We ran r2SCAN meta-GGA on substitutional Hf on the Ga site neighboring a missing Ga atom (Hf(Ga)–v(Ga)) in β-gallium(III) oxide (space group C2/m) (at Ga sites with 4 O neighbors (average 1.84 Å) and 4 O neighbors (average 1.84 Å), spin moment 2 μB in the +2 charge state and 1 μB in the +1 charge state) (remark: the spin is unsure; one charge is never the lowest (negative U); the pair isn't bound at some charges) and found that its mass-weighted displacement ΔQ between charge states +2 and +1 is 6.73 amu^½ Å and its largest atomic displacement between the +2 and +1 charge states is 0.64 Å.

We ran r2SCAN meta-GGA on a missing Ca atom (v(Ca)) in calcium fluoride (space group Fm-3m) (net magnetization 1 μB (q = +1), 0 μB (q = 0)) and found that its mass-weighted displacement ΔQ between charge states +1 and 0 is 4.42 amu^½ Å and its largest atomic displacement between the +1 and 0 charge states is 0.65 Å.

We ran DD-r2SCAN on substitutional P on the Si site neighboring substitutional P on the Si site (P(Si)–P(Si)) in alpha-quartz silica (spin state with total moment 1 μB for defect charge -1 and 0 μB for defect charge -2, metastable form of the defect at charge -1) (remark: one charge is never the lowest (negative U)) and found that its mass-weighted displacement ΔQ between charge states -1 and -2 is 8.94 amu^½ Å and its largest atomic displacement between the -1 and -2 charge states is 0.94 Å.

When a bismuth atom occupying an aluminum lattice site in alpha-Al2O3 (net spin 1 μB at charge -1 and 0 μB at charge -2) is calculated with DD-r2SCAN, the mass-weighted displacement ΔQ between charge states -1 and -2 is 2.83 amu^½ Å and the largest atomic displacement between the -1 and -2 charge states is 0.27 Å.

When an In-on-P antisite defect (In(P)) in ZB indium phosphide (net magnetization 2 μB (q = 0), 1 μB (q = -1)) is calculated with HISS, the mass-weighted displacement ΔQ between charge states 0 and -1 is 3.07 amu^½ Å and the largest atomic displacement between the 0 and -1 charge states is 0.13 Å.

We ran HSE06 hybrid DFT on substitutional O on the N site neighboring a missing Ga atom (O(N)–v(Ga)) in wurtzite gallium nitride (space group P6_3mc) (net magnetization 2 μB (q = 0), 1 μB (q = -1)) (remark: the spin is unsure) and found that its mass-weighted displacement ΔQ between charge states 0 and -1 is 1.72 amu^½ Å and its largest atomic displacement between the 0 and -1 charge states is 0.12 Å.

When substitutional Cr on the Al site (Cr(Al)) in rhombohedral perovskite LAO (net magnetization 1 μB (q = +2), 2 μB (q = +1)) is calculated with r2SCAN meta-GGA, the mass-weighted displacement ΔQ between charge states +2 and +1 is 1.46 amu^½ Å and the largest atomic displacement between the +2 and +1 charge states is 0.07 Å.

We ran HSE06 hybrid DFT on O interstitial near the amorphous HfO2/amorphous In2O3 interface (1.7 Å into the amorphous HfO2 from interface 2, bonded to 2 In + 1 O at charge +2, bonded to 2 Hf + 1 In at charge -2) (remark: one site in one model; not converged with the cell's size; its depth differs with its charge; this method missed its lab check; includes rebonding) and found that its mass-weighted displacement ΔQ between charge states +2 and 0 is 23.2 amu^½ Å.

We ran HSE06 hybrid DFT on substitutional Li on the Al site (Li(Al)) in wurtzite aluminum nitride (net magnetization 2 μB (q = 0), 1 μB (q = -1)) and found that its mass-weighted displacement ΔQ between charge states 0 and -1 is 1.22 amu^½ Å and its largest atomic displacement between the 0 and -1 charge states is 0.14 Å.

When interstitial oxygen near the interface between HfO2 and Ge(001) (0.5 Å into the Ge from interface 1, the upper (001) face of Ge against HfO2, bonded to 2 Ge at charge +2, bonded to 1 Ge + 1 Hf at charge -2) is calculated with HSE06 hybrid DFT (remark: one site in one model; one charge is only metastable; includes a wider rearrangement of the stack; not converged with the cell's size; this method missed its lab check; includes rebonding), the mass-weighted displacement ΔQ between charge states +2 and +1 is 21.3 amu^½ Å.

We ran HISS on substitutional Ge neighboring interstitial Si (Ge(Si)–Si(i)) in silicon-I (spin state with total moment 1 μB for defect charge +1 and 0 μB for defect charge 0, metastable form of the defect at charge 0) (remark: one charge is never the lowest (negative U); it has rearranged away from the named sites) and found that its mass-weighted displacement ΔQ between charge states +1 and 0 is 3.99 amu^½ Å and its largest atomic displacement between the +1 and 0 charge states is 0.69 Å.

We ran HSE06 hybrid DFT on an O vacancy near the interface of a ZrO2 and SiO2 bilayer on Si(001), ZrO2 outermost (depth 1.8 Å into a-ZrO2 from the second SiO2–ZrO2 interface (interface 3), bonded to 3 Zr) (remark: one site in one model; the glass itself may hold the carrier; a lower structure may be missing; this method missed its lab check; includes rebonding) and found that its mass-weighted displacement ΔQ between charge states +2 and +1 is 5.9 amu^½ Å.

When a hafnium–oxygen divacancy (v(Hf)–v(O)) in baddeleyite-type hafnia (O site with Hf coordination number 3 and average bond distance 2.08 Å, supercell moment 1 μB for charge +1, 0 μB for charge 0) is calculated with HISS, the mass-weighted displacement ΔQ between charge states +1 and 0 is 4.66 amu^½ Å and the largest atomic displacement between the +1 and 0 charge states is 0.42 Å.

We ran HSE06 hybrid DFT on a missing N atom (v(N)) in hexagonal boron nitride (net magnetization 1 μB (q = 0), 0 μB (q = -1)) and found that its mass-weighted displacement ΔQ between charge states 0 and -1 is 1.79 amu^½ Å and its largest atomic displacement between the 0 and -1 charge states is 0.23 Å.

We ran HSE06 hybrid DFT on a missing Ti atom (v(Ti)) in antiferrodistortive STO (spin state with total moment 0 μB for defect charge -2 and 1 μB for defect charge -3, metastable form of the defect at charge -2) (remark: one charge is never the lowest (negative U); depends on the cell's size; may include a distortion of the host itself) and found that its mass-weighted displacement ΔQ between charge states -2 and -3 is 5.18 amu^½ Å and its largest atomic displacement between the -2 and -3 charge states is 0.92 Å.

When interstitial P (P(i)) in cubic gallium phosphide (net magnetization 1 μB (q = 0), 0 μB (q = -1)) is calculated with r2SCAN meta-GGA, the mass-weighted displacement ΔQ between charge states 0 and -1 is 6.89 amu^½ Å and the largest atomic displacement between the 0 and -1 charge states is 0.45 Å.